Task: estimate the Boltzmann equation in r2SCAN result for MgHg3As16 [P-1].
Answer: r2SCAN BTE coherent share of κ_lat at 300 K 25.15 %, κ_L,max/κ_L,min at 300 K (r2SCAN, BTE) 1.36, lowest principal lattice thermal conductivity at 300 K from the phonon Boltzmann equation with r2SCAN force constants 0.47 W m⁻¹ K⁻¹, mean relative phonon linewidth at 300 K (BTE, r2SCAN) 3.20 % and isotropic average of the lattice thermal conductivity tensor at 300 K (Boltzmann transport, r2SCAN meta-GGA) 0.56 W m⁻¹ K⁻¹

Task: estimate the r2SCANh result for Pb4La4Ti7O24 [I4/mmm, No. 139].
Answer: high-frequency relative permittivity 5.31, lowest optical phonon frequency at Γ 24 cm^-1 and wavenumber of the highest vibrational mode at the Brillouin zone center with TO–LO splitting 907 cm^-1

Task: estimate the r2SCAN+U result for the (100) facet of BaCuO2(O2) [P-1, No. 2].
Answer: surface energy γ 0.40 J/m^2

Task: estimate the r2SCAN result for TlGa3Al4I16 [P1, No. 1].
Answer: density ρ 4.01 g cm⁻³, energy relative to competing phases 5 meV/atom and cohesive energy (E_coh) 2.57 eV atom⁻¹

Task: estimate the r2SCAN result for the (111) facet of BaSiC [F-43m, No. 216].
Answer: surface energy γ 0.39 J/m^2

Q: What does QSGW with the vertex give for Au2GaAlO4 [P-3m1, No. 164]?
A: The bandgap E_g (QSGW + vertex) is 1.79 eV and the minimum vertical gap E_g,dir at the vertex-corrected QSGW level is 3.37 eV.

Task: estimate the HSE06 with spin-orbit coupling where it matters, over all directions result for TlGaF6 [R-3, No. 148].
Answer: electron effective mass 0.57 m0

Task: estimate the r2SCAN result for the (110) surface of Co3NiB2 [Pma2].
Answer: surface energy γ 2.67 J/m^2

Q: What does r2SCAN+rVV10 give for Al6C3N2 [R-3m, No. 166]?
A: The ΔH_f is -0.66 eV atom⁻¹.

Task: estimate the r2SCAN result for BeP2 [P21/c, No. 14].
Answer: ΔH_f -0.40 eV atom⁻¹

Task: estimate the r2SCAN result for Li8Al6Ti7Nb8WO50 [P1] (no spin).
Answer: density ρ 4.09 g cm⁻³ and cohesive energy (E_coh) 6.28 eV atom⁻¹

Task: estimate the Meep, on r2SCAN result for CoN [F-43m].
Answer: polarization extinction ratio (PER) of the wire grid at 193 nm 11.0 dB and wire grid polarizer transmission (193 nm) 23 %

Q: What does r2SCAN+rVV10 give for Be2GeSiP4 [I-4, No. 82]?
A: The atomic volume is 17.0 Å³/atom.

Task: estimate the r2SCAN result for Ba2AgBi [Fm-3m, No. 225].
Answer: atomic volume 37.3 Å³/atom

Task: estimate the r2SCAN result for the (10-1) facet of LiMn3Ge2Te6 [C2/m, No. 12].
Answer: surface energy γ 0.29 J/m^2

Q: What does Boltzmann equation in the hybrid HSE06 give for Cs4Cu2Cd5S8 [C2, No. 5] (temperature: 300)?
A: The mean phonon thermal conductivity at 300 K from Boltzmann transport with the HSE06 hybrid functional is 0.41 W m⁻¹ K⁻¹, the smallest principal value of the HSE06 BTE lattice thermal conductivity tensor at 300 K is 0.26 W m⁻¹ K⁻¹, the anisotropy factor κ_lat(max)/κ_lat(min) at T = 300 K from the BTE with the HSE06 hybrid functional is 1.92, the HSE06 average phonon linewidth-to-frequency ratio at 300 K is 5.7 % and the fraction of the lattice thermal conductivity due to wave-like tunneling at 300 K with the HSE06 hybrid functional is 42 %.

Q: What does phonons at Γ and the response to a field (r2SCAN+rVV10) give for LiCuAsP3 [P-1, No. 2] (temperature: 600, bands: hse06, carriers: holes, doping: 19)?
A: The total (electronic + ionic) dielectric constant passed to AMSET is 12.8 and the effective polar optical phonon energy is 38 meV.

Task: estimate the Boltzmann equation in r2SCAN+U result for LiCo(PO4)F [P-1, No. 2] (remark: without scattering by spins).
Answer: lattice thermal conductivity anisotropy κ_max/κ_min at 300 K (r2SCAN+U, BTE) 1.45, r2SCAN+U BTE phonon thermal conductivity κ_ph in the direction of poorest heat conduction at 300 K 3.82 W m⁻¹ K⁻¹ and average lattice thermal conductivity at 300 K (r2SCAN+U) 4.50 W m⁻¹ K⁻¹

Q: What does r2SCAN give for CuTaWSe4 [Pmn21]?
A: The ΔH_f is -0.61 eV atom⁻¹.

Task: estimate the r2SCAN result for CdGa4ON4 [P63mc, No. 186].
Answer: atomic volume 12.1 Å³/atom

Q: What does r2SCANh give for TiTa2O4N2 [P-1]?
A: The static dielectric constant ε_0 is 25.4.

Task: estimate the r2SCAN result for Cu3Au3Ta2Te8 [R3m, No. 160].
Answer: ΔH_f -0.29 eV atom⁻¹

Task: estimate the OFR2 result for PaFeCo4 [P-6m2].
Answer: net magnetic moment μ 1.08 μB per atom

Task: estimate the r2SCAN's bands fitted to HSE06's (with spin-orbit coupling) result for Mg2HgTe3 [P31, No. 144] (temperature: 900, bands: hse06, carriers: holes, doping: 19).
Answer: electronic band gap used (HSE06 hybrid functional, spin-orbit effects included) 1.70 eV

Q: What does LDA give for BN [F-43m, No. 216]?
A: The density ρ is 3.59 g cm⁻³ and the energy relative to competing phases is -1364 meV/atom.
As measured, BN (F-43m) has a density of 3480 kg/m³ (cubic (β)).

Q: What does r2SCAN+U give for CuO [C2/c, No. 15]?
A: The density ρ is 6.22 g cm⁻³ and the energy relative to competing phases is -153 meV/atom.
When CuO (tenorite, C2/c) is measured, the density is 6.5 g/cm³.

Q: What does r2SCAN+U give for Mg3TiO4 [I4/mmm, No. 139]?
A: The G-modulus is 119 GPa and the tensile modulus is 288 GPa.

Task: estimate the AMSET without the carriers' screening of phonons (r2SCAN's bands fitted to HSE06's, with spin-orbit coupling) result for RbNaAl2Bi2Sb6 [Pmn21, No. 31] (temperature: 600, bands: hse06, carriers: electrons, doping: 19).
Answer: relative contribution of polar optical phonons to electron scattering in the pure crystal at 600 K 82 %, 1/τ_POP (electrons, pure crystal, 600 K) 66.8 per ps, electrical conductivity at an electron concentration of 10¹⁹ cm⁻³ and 600 K (AMSET) 80 S/cm and AMSET-predicted Seebeck coefficient α at 600 K for 10¹⁹ cm⁻³ electron doping -369 μV/K

Q: What does Boltzmann transport at a constant relaxation time (r2SCAN's bands fitted to HSE06's, with spin-orbit coupling) give for RhPTe [Pbca, No. 61] (temperature: 600, bands: hse06, doping: 21)?
A: The Seebeck coefficient at 600 K and a hole concentration of 10²¹ cm⁻³ in the constant relaxation time approximation is 86 μV/K, the inertial (conductivity) effective mass at 10²¹ holes/cm³ and 600 K is 0.80 m0, the complexity factor N_v*K* for p-type doping of 10²¹ carriers/cm³ at 600 K is 2.6, the maximum p-type power factor at 600 K (τ = 10 fs) is 26.7 μW/(cm K²), the (S²σ)_max for hole doping along the highest-PF axis (CRTA, τ = 10 fs, T = 600 K) is 50.3 μW/(cm K²) and the p-type PF_best/PF_worst at 600 K and the optimal doping for the best axis is 3.6.

Task: estimate the r2SCAN result for L12-ordered CoPd3.
Answer: atomic volume 14.3 Å³/atom

Task: estimate the r2SCAN result for the (121) surface of CaYZn4 [Immm].
Answer: WF 3.13 eV

Q: What does anisotropic Eliashberg theory in r2SCAN give for TiNb4Al [P4/mmm, No. 123] (spin-orbit: if heavy)?
A: The anisotropic Migdal–Eliashberg critical temperature T_c (r²SCAN, SOC-corrected where applicable) is 9.2 K.